First-principles data

Compound & Space group & Functional & Volume [Å³/atom] \\
\hline
sodium thallium strontium iodide (Na₃Tl₃SrI₈) & R3̄m, no. 166 & r2SCAN+rVV10 & 39.7 \\
Ba₆AuSe₂I₃ & C2/m, no. 12 & r2SCAN+rVV10 & 40.0 \\
scandium magnesium zirconium nitride (Sc₂MgZrN) & P4/mmm, no. 123 & r²SCAN & 18.3 \\
SrAgAsO₄ & Imma, no. 74 & r²SCAN & 14.7 \\
cesium potassium silver bromide (CsKAgBr₄) & Cmcm, no. 63 & r2SCAN+rVV10 & 34.4 \\
intermetallic La₃Pd₄Sn₄ & Immm, no. 71 & r²SCAN & 23.4 \\
Y2As4O9 & P-1 & r²SCAN & 14.8 \\
RbK2CoH6 & Fm-3m & r²SCAN & 14.3 \\